DFT results

Calculations on Lu₂Ta₃ReRu₉Sn₅ (I4̄m2) with DFT (r2SCAN) yield a cell volume per atom of 16.4 Å³/atom.